HgTl (Pm-3m) was studied in PBEsol + Boltzmann transport with electron-phonon scattering (remark: the same calculation in r2SCAN missed its lab check on Hall coefficients for a constant mean free path; the phonons aren't converged), where its normal Hall coefficient at 295 K (low field, negative for n-type conduction) equals -2.03 ×10⁻¹⁰ m³/C and its lattice-scattering-limited Hall mobility at 295 K equals 6.0 cm²/Vs.
Within r²SCAN+rVV10, one Cu adatom on Cu(100) with substitutional Mn at x = 0.25 in the first atomic layer (remark: not checked against measurements; the added element's arrangement is assumed) is found to have a minimum activation energy for surface diffusion by hopping of 0.629 eV and an activation energy for adatom exchange with a surface atom of 0.955 eV.
the elementary step SiFCH3* → SiCH3* + F* at the Ni/Si-terminated (111) surface of NiSi was studied in RPBE//rev-vdW-DF2 (remark: not checked against measurements), where its energy of reaction with all species adsorbed separately equals -0.75 eV.
Within optB88-vdW//rev-vdW-DF2, an adlayer of tmeda on Ni-terminated δ-Ni2Si(100) (axes b < a < c) (1.57 nm² cell, tmeda: tetramethylethylenediamine) (remark: not checked against measurements) is found to have an average adsorption energy per adsorbate at a coverage of 0.6 nm⁻² (negative if bound) of -2.61 eV, an average adsorption energy per adsorbate at a coverage of 1.3 nm⁻² (negative if bound) of -2.49 eV, an average adsorption energy per adsorbate at a coverage of 1.9 nm⁻² (negative if bound) of -1.81 eV and an average adsorption energy per adsorbate at a coverage of 2.5 nm⁻² (negative if bound) of -1.52 eV.
Within GGA-PBEsol, the Σ7 (111) twist grain boundary in rock-salt TiN (remark: not checked against measurements) is found to have a GBE (grain boundary energy) of 1.810 J m-2.
the gas-phase reaction In(iPr-amd) + H2O → In(OH) + HiPr-amd (iPr-amd: N,N'-diisopropylacetamidinato) was studied in transition-state theory on ωB97M-V//PBE0-D3(BJ) (remark: not checked against measurements; the saddle lies below the separated products; the reactants first form a complex; the barrier from the reactants' complex may be much higher), where its log10 of the pseudo-first-order rate constant in s⁻¹ at 100 Pa of co-reactant and 200 °C equals 3.5, its log10 of the pseudo-first-order rate constant in s⁻¹ at 100 Pa of co-reactant and 300 °C equals 3.1 and its log10 of the pseudo-first-order rate constant in s⁻¹ at 100 Pa of co-reactant and 400 °C equals 2.9.
Within HSE06 on r²SCAN geometries, an In atom (bonded to 6 O at 2.12 to 2.35 Å) in non-crystalline In-Zn oxide of metal composition In:Zn = 1:3 (defect-free, quenched sample 4) (remark: such values missed their lab check, which had only other elements; a learned potential made the glass; the sign means little, as η is near 1) is found to have a ¹¹⁵In nuclear quadrupole coupling constant (C_Q) of 142 MHz.
the process e⁻ + Ni(PH3) → Ni⁻ + PH3 (DEA, gas phase) was studied in PBE0-D3(BJ)//ωB97X-D3(BJ) (remark: not checked against measurements; the double hybrid and the other functionals disagree), where its minimum energy thermochemically required for the reaction at 0 K equals -0.29 eV.
Within r²SCAN-D4//ωB97X-D3(BJ), the gas-phase DI channel e⁻ + TiFCl → 2e⁻ + TiCl⁺ + F (remark: not checked against measurements) is found to have a minimum energy thermochemically required for the reaction at 0 K of 13.58 eV.
Within GGA-PBEsol, the [1-11] step on the (110) surface of MoSi2 (moly disilicide) (C11b structure, unreconstructed, one layer high, from the vicinal (2 1 -1) surface with terraces 5.9 Å wide, second lowest-energy edge termination in PBEsol at midway chemical potentials, whose least coordinated atom is Si with 5 neighbours, with 1 more Si atom per period than the crystal and its terraces would have) (remark: the same calculation in r2SCAN+rVV10 missed its lab check) is found to have an E_step per period (μ halfway between the pure-element limits) of 823 meV, a ledge energy per unit length at the centre of the chemical potential window set by the pure elements of 182.4 meV/Å, a formation energy per step period at the chemical potential of elemental molybdenum of 1276 meV and a formation energy per step period at the chemical potential of elemental silicon of 371 meV.
Ga_Al in α-aluminium oxide (neutral, averaged over directions) was studied in HSE06 (partly with r²SCAN force constants) + T-matrix and Boltzmann transport (remark: the same calculation in r2SCAN missed its lab check), where its phonon thermal conductivity at 300 K and a defect density of 1 × 10¹⁷ cm⁻³ equals 37.3 W/(m K), its κph (T = 300 K, n_def = 1 × 10¹⁸ cm⁻³) equals 37.3 W/(m K), its phonon thermal conductivity at 300 K and a defect density of 1 × 10¹⁹ cm⁻³ equals 36.6 W/(m K), its κph (T = 300 K, N_def = 1 × 10²⁰ cm⁻³) equals 32.1 W/(m K) and its κ_lat(300 K) at a defect concentration of 1×10²¹ cm⁻³ equals 20.7 W/(m K).
Within HSE06 on r²SCAN geometries, an O atom (neighbours Zn at 2.03 Å (which has 4 O), Ga at 2.14 Å (4 O), In at 2.20 Å (4 O), In at 2.26 Å (6 O); 2.7 Å from the defect) at an O vacancy (charge +1; the missing O was bonded to 2 In and 1 Ga; nearest metals Ga at 1.8 Å, In at 2.0 Å, In at 2.9 Å, In at 3.3 Å and Zn at 3.3 Å) in amorphous In-Ga-Zn-O (In:Ga:Zn = 3:1:1) (remark: a learned potential made the glass; this form is never the stable one in HSE06) is found to have a spin-up minus spin-down s-electron count in the atomic PAW sphere of 0.020 electrons and a p-projected spin density integrated over the atomic PAW sphere of 0.106 electrons.
HfF4 on hydroxylated anatase TiO2(001) with 4.7 terminal OH per nm² (coverage 0.78 per nm², intact) was studied in rev-vdW-DF2//r²SCAN+rVV10 (remark: not checked against measurements; the real surface's reconstruction is left out), where its Ead (negative values indicate attraction to the surface) equals -1.62 eV.
Within B3LYP-D4/C-PCM, the second transition structure along the aqueous pathway for NH3-facilitated Si–N scission by water in silicon nitride modeled as a Si(NH2)3-NHSiH3 cluster (3 further explicit waters, etchant at 1 mol/L, associative path; at this point: Si-N breaks and H transfer) is found to have a d(Si–N) for the bond to the leaving group of 1.983 angstrom and a modulus of the imaginary frequency ωi of 1040 1/cm.
Bi-doped SiGe (F-43m, 7.3×10²⁰ cm⁻³, 3.12% of Ge sites substituted) (ordered alloy, periodic array of neutral dopants, at the undoped r2SCAN lattice, no spin-orbit coupling) was studied in HSE06 on r²SCAN geometries (remark: this method missed its lab check), where its computed Δ(EC − EV) on doping for the host-like band edges equals -0.072 eV.
The Ge_Si-O_i complex in alpha-quartz silicon dioxide (P3_221) (charge -2) was studied in r²SCAN (remark: such values missed their lab check; the frozen core may make Si's shifts 10 to 20% too large), where its defect-induced change in the 2p binding energy of one silicon atom 1.2 Å from the center of the defect (initial-state model, relative to the perfect crystal) equals -2.74 eV, its defect-induced change in the 2p binding energy of one silicon atom 2.6 Å from the center of the defect (initial-state model, relative to the perfect crystal) equals -2.16 eV and its defect-induced change in the 2p binding energy of one silicon atom 3.3 Å from the center of the defect (initial-state model, relative to the perfect crystal) equals -1.85 eV.